Within DFT (r2SCAN), the calcium magnesium phosphide CaMg2P2 in P-3m1 (at 600 K) is found to have a lattice thermal conductivity along the a axis within a single 100 nm grain of 3.3 W/m·K, an intragranular κ_lat along the b axis (grain size 100 nm) of 3.3 W/m·K and a lattice contribution to the thermal conductivity along c within one grain of size 100 nm of 2.8 W/m·K.